- Ta4ZrNbC2N4 (space group Cm): r2SCAN mean distance from Nb to its 6 nearest neighbours 2.219 Å, mean distance from Zr to its 6 nearest neighbours 2.253 Å
- LuNbSe4 (space group P2/c): HSE06 mean distance from Nb to its 6 nearest neighbours 2.569 Å